{"formula": "monoclinic SbAsSSe2", "sg": "Cm, no. 8", "xc": "HSE06+D3(BJ)", "remark": "doubtful: it includes the strain energy of another functional's geometry", "ΔH_mix relative to Sb2SSe2 (R-3m) and As2SSe2 (R-3m) [meV atom⁻¹]": 1.128}
{"formula": "monoclinic SbAs5S3Se6", "sg": "Cm, no. 8", "xc": "LDA", "remark": "doubtful: it includes the strain energy of another functional's geometry", "ΔH_mix relative to Sb2SSe2 (R-3m) and As2SSe2 (R-3m) [meV atom⁻¹]": 13.06}
{"formula": "triclinic Sb4As2S3Se6", "sg": "P-1, no. 2", "xc": "HSE06+D3(BJ)", "remark": "doubtful: it includes the strain energy of another functional's geometry", "ΔH_mix relative to Sb2SSe2 (R-3m) and As2SSe2 (R-3m) [meV atom⁻¹]": 1.171}